amorphous In-Ga-O (In:Ga = 1:2) containing one interstitial O2 molecule, averaged over void-adjacent sites
functional: HSE06 (relaxed in HSE06) + transition-state theory with r²SCAN prefactors
remark: a learned potential made the glass; not checked against measurements; it may sooner change its charge at most sites; a lower hop is often missed; one hop doesn't show how mobile it is
log10 of the hop frequency (s⁻¹) of O2 over its lowest migration barrier at 100 °C, q = 0: -9.2
log10 of the hop frequency (s⁻¹) of O2 over its lowest migration barrier at 250 °C, q = 0: -3.1
log10 of the hop frequency (s⁻¹) of O2 over its lowest migration barrier at 400 °C, q = 0: 0.3

clean Si(001)-2×1, with its top two layers of Ge, band of the scissor of AsH2 bonded to Ge (one mode per cell) at the reacting site after the step AsH3(g) → AsH2* + H* (at the two atoms of one dimer (bare Ge and bare Ge)), 2.4 nm² cell
functional: rev-vdW-DF2
remark: the product may have lower forms
harmonic frequency ω: 939 cm-1

baddeleyite (zirconium oxide), Sr substitutional on Zr (Sr_Zr), charge -1, spin 1/2, about C1 symmetry, nucleus: Zr with 7 O at 2.05 to 2.25 Å, 3.14 Å from the atom with the most spin
functional: DD-PBE0 on HSE06 geometries
remark: this charge is never the stable one; the isotropic part is numerically unsure by about 3 MHz; the isotropic part lacks core polarization
isotropic ⁹¹Zr HFCC: 3.95 MHz

Hf0.5Zr0.5O2 in the tetragonal P42/nmc structure with Sc replacing 6.25% of the cations and Cl replacing 3.12% of the anions, zero pressure, one Hf15Zr15Sc2O62Cl2 SQS
functional: r²SCAN+rVV10
remark: the tetragonal cell is distorted, and is tetragonal only on average
ECN of O: 3.4
average first-shell bond length of O: 2.140 Å
ECN of Cl: 3.4
average first-shell bond length of Cl: 2.545 Å

Si3H8* → SiH3SiHSiH3* + H* on Co/Si-terminated CoSi(100) with 1.9 EtCp/nm² preadsorbed, slab area 1.56 × 10⁻¹⁴ cm² per cell
functional: harmonic transition-state theory on rev-vdW-DF2
remark: this method missed its lab check on clean surfaces' barriers; the barrier may be too high, as the path starts above the reactants' lowest state
log10 of the reverse rate coefficient in s⁻¹ per surface site at 300 °C, for unit coverages of the reacting species: 4.4
log10 of the unblocked reaction probability per gas-surface encounter at 300 °C (no blocking by the layer): 0.0

a 3-atom Bi cluster on bare GaN(10-10), unreacted with the surface
functional: r²SCAN+rVV10
remark: this method missed its lab check
relative energy of the upright or heaped isomer with respect to the flat-lying isomer: 1.23 eV

Si dangling bond (backed by three N) with the Si replaced by Sb, near the interface of Si3N4 on the polar faces of GaN, amorphous Si3N4 on GaN(000-1) (N face), interface no. 2, 1.0 Å from the interface into the Si3N4
functional: DFT-HSE06
remark: one site in one model
net spin magnetic moment in charge state -1: 1 μ_B
shortest bond length of the Sb atom, to N, charge state -1: 2.124 Å
IAO charge of the Sb atom, charge state -1: 0.87 e
largest atomic Hirshfeld spin population, on Sb, charge state -1: 0.51 μ_B

ferroelectric LiNbO3 [R3c], interstitial Au, in the growth that favours it most, with chemical potentials relative to the elements of 0 eV for Au
functional: r²SCAN with HSE06 band edges
remark: a lower state may be missing; an unsure finite-size correction; the guest may have taken a host atom's site; not checked against measurements
formation energy E_f of the defect with charge +5 for a Fermi level at the top of the valence band: -7.75 eV

a-InGaZnO (In:Ga:Zn = 2:1:2), O atom (bonded to 2 In and 1 Ga; to 1 In, 1 Ga and 1 Zn without the defect; 1.96 Å from the defect) at an O vacancy holding one H (charge +1; as H on metal; the missing O was bonded to 2 In and 1 Ga; nearest metals In at 2.0 Å, Ga at 2.0 Å, In at 2.1 Å, Ga at 3.2 Å and Zn at 3.6 Å)
functional: DFT-r2SCAN
remark: such values missed their lab check; a learned potential made the glass; includes a lasting rearrangement of the glass
NQCC C_Q for ¹⁷O: 4.79 MHz
η_Q: 0.65

amorphous In-Ga oxide (In:Ga = 3:1), O atom (bonded to 3 In and 1 Ga; 3.00 Å from the defect) at an O vacancy with one H 3.6 Å away (charge -1; as H on metal; the missing O was bonded to 3 In and 1 Ga; the metals nearest to the vacant site are Ga at 1.3 Å, In at 1.7 Å, In at 2.6 Å, In at 2.6 Å and In at 3.7 Å)
functional: DFT-r2SCAN
remark: not checked against measurements; a learned potential made the glass; metals trap two of the electrons, and in HSE06 such forms are almost never as stable as charge +1; without the cell's charged background, about 0.2 eV higher per unit of positive charge; with the core hole its sign may differ
initial-state O 1s binding energy relative to the average for oxygen in the defect-free film: 0.58 eV
O 1s binding energy shift in the initial-state approximation, relative to the same atom without the defect: 0.06 eV

alpha-cristobalite SiO2 (101) surface carrying 4.9 × 10¹⁴ single silanols/cm², band of the O-H stretch of weakly hydrogen-bonded OH bonded to Si (the lower in wavenumber of 2 such; 2 modes per cell) at the reacting site before the step O-H* + SiMe3(OEt) → O-SiMe2(OEt)* + CH4, computational cell 1.6 nm² in area
functional: rev-vdW-DF2
remark: not checked against measurements
IR intensity per cell from the dynamic dipole normal to the surface: 33 km/mol

bare Ru(0001), ordered monolayer of the carboxylic acid C7H5F9O2 (R-COOH → RCOO* + ½ H2, R = 1H,1H,2H,2H-perfluorohexyl)
functional: r²SCAN+rVV10 on rev-vdW-DF2 geometries
remark: not checked against measurements; a small difference, which magnifies errors
differential reaction energy per molecule from 2.27 to 2.65 molecules/nm² (negative = favorable): -2.2 eV
differential reaction energy per molecule from 2.65 to 3.17 molecules/nm² (negative = favorable): -2.0 eV